Computed values

r2SCAN run on Mg3Pd2Pt (P-3m1) finished: volume-specific absorption cross-section σ_abs/V of a small sphere in H₂O (400–700 nm) = 27 μm²/μm³, volume-specific absorption cross-section σ_abs/V of a small sphere in H₂O (700–1350 nm) = 3.5 μm²/μm³
r2SCAN run on VMnRuSi (F-43m, no. 216) finished: volume-specific absorption cross-section σ_abs/V of a small sphere in H₂O (400–700 nm) = 6.4 μm²/μm³, volume-specific absorption cross-section σ_abs/V of a small sphere in H₂O (700–1350 nm) = 0.70 μm²/μm³
r2SCAN run on Sc2ZrNiAu2Al3 (Amm2, no. 38) finished: volume-specific absorption cross-section σ_abs/V of a small sphere in H₂O (400–700 nm) = 16 μm²/μm³, volume-specific absorption cross-section σ_abs/V of a small sphere in H₂O (700–1350 nm) = 5.3 μm²/μm³
r2SCAN run on Ac2TlIn (Fm-3m, no. 225) finished: volume-specific absorption cross-section σ_abs/V of a small sphere in H₂O (400–700 nm) = 20 μm²/μm³, volume-specific absorption cross-section σ_abs/V of a small sphere in H₂O (700–1350 nm) = 3.5 μm²/μm³
r2SCAN run on AgF (P21/m, no. 11) finished: volume-specific absorption cross-section σ_abs/V of a small sphere in H₂O (400–700 nm) = 6.7 μm²/μm³, volume-specific absorption cross-section σ_abs/V of a small sphere in H₂O (700–1350 nm) = 0.70 μm²/μm³
r2SCAN run on Zr6SnSb2 (P-62m, no. 189) finished: volume-specific absorption cross-section σ_abs/V of a small sphere in H₂O (400–700 nm) = 17 μm²/μm³, volume-specific absorption cross-section σ_abs/V of a small sphere in H₂O (700–1350 nm) = 3.5 μm²/μm³
r2SCAN run on LaMg2Pd4Al (R-3m, no. 166) finished: volume-specific absorption cross-section σ_abs/V of a small sphere in H₂O (400–700 nm) = 28 μm²/μm³, volume-specific absorption cross-section σ_abs/V of a small sphere in H₂O (700–1350 nm) = 3.7 μm²/μm³
r2SCAN run on YbHfRh2 (P4/mmm, no. 123) finished: volume-specific absorption cross-section σ_abs/V of a small sphere in H₂O (400–700 nm) = 21 μm²/μm³, volume-specific absorption cross-section σ_abs/V of a small sphere in H₂O (700–1350 nm) = 6.2 μm²/μm³
r2SCAN run on Sc3Ni2Ga3 (P-62m) finished: volume-specific absorption cross-section σ_abs/V of a small sphere in H₂O (400–700 nm) = 17 μm²/μm³, volume-specific absorption cross-section σ_abs/V of a small sphere in H₂O (700–1350 nm) = 4.3 μm²/μm³
r²SCAN+rVV10 run on La4P2Te (R-3m, no. 166) finished: volume-specific absorption cross-section σ_abs/V of a small sphere in H₂O (400–700 nm) = 11 μm²/μm³, volume-specific absorption cross-section σ_abs/V of a small sphere in H₂O (700–1350 nm) = 11 μm²/μm³
r2SCAN run on MgAu6Ge (P4/mmm, no. 123) finished: volume-specific absorption cross-section σ_abs/V of a small sphere in H₂O (400–700 nm) = 20 μm²/μm³, volume-specific absorption cross-section σ_abs/V of a small sphere in H₂O (700–1350 nm) = 3.0 μm²/μm³
r2SCAN run on MgZn10In (Pmmm, no. 47) finished: volume-specific absorption cross-section σ_abs/V of a small sphere in H₂O (400–700 nm) = 6.0 μm²/μm³, volume-specific absorption cross-section σ_abs/V of a small sphere in H₂O (700–1350 nm) = 1.7 μm²/μm³